First-principles data

## monolayer MoSe2 on In(101)
r2SCAN+rVV10 with HSE06 band edges results
remark: this method failed a lab check: a barrier's change between two contacts, against spectra
φBn: 0.356 eV
φBp: 1.45 eV

## bilayer CrPS4
r2SCAN+rVV10 results
remark: this method failed a lab check: work of separation
separation work: 0.257 J/m^2

## bilayer with MgBr₂ on top of PdSe₂
r2SCAN+rVV10 with HSE06 band edges results
CBO (MgBr₂ relative to PdSe₂): 1.54 eV

## tetragonal GeO₂ (100) on tetragonal ZrO₂ (100)
r2SCAN+rVV10 with HSE06 band edges results
VBO (GeO₂ relative to ZrO₂): -0.0520 eV
CBO (GeO₂ relative to ZrO₂): -1.99 eV

## ScFe₆Ga₆ (Immm), (101)-oriented surface
DFT (r2SCAN) results
E_surf: 1.7 J/m^2

## film of cubic RhSi (110) on orthorhombic GeSe (100), coincidence cell 2
r2SCAN+rVV10 results
remark: this method failed a lab check: work of separation
interface separation energy: 0.742 J/m^2

## film of tetragonal SnO (001) on orthorhombic Bi₂GeO₅ (100)
r2SCAN+rVV10 results
interface separation energy: 0.483 J/m^2
minimum interfacial distance: 3.00 Å
interfacial dipole: -0.555 eV

## R-3m KNdS2(10-14) on I4/mmm Ca4P2O(101), fit 2
r2SCAN+rVV10 results
interface separation energy: 0.865 J/m^2
minimum interfacial distance: 2.73 Å
interfacial dipole: 0.156 eV

## film of fcc Au (111) on tetragonal Ba₂HfS₄ (001)
r2SCAN+rVV10 results
minimum interfacial distance: 2.58 Å
interfacial dipole: 1.98 eV

## C49 ZrSi₂ (001) contact on rhombohedral LiNbO₃ (112̄0)
r2SCAN+rVV10 with HSE06 band edges results
remark: this method failed a lab check: a barrier's change between two metals on one substrate
φBn: 0.594 eV
φBp: 4.44 eV

## film of rhombohedral SmSI (0001) on tetragonal CuInS₂ (110)
r2SCAN+rVV10 results
interface separation energy: 0.209 J/m^2
minimum interfacial distance: 3.46 Å
interfacial dipole: -0.475 eV

## KTa₀.₅Nb₀.₅O₃/KTaO₃ heterostructure grown on SrTiO₃(001)
a dielectric-dependent hybrid + SOC results
remark: this method failed a lab check: barrier for electrons
CBO (KTaO₃ relative to KTa₀.₅Nb₀.₅O₃): 0.378 eV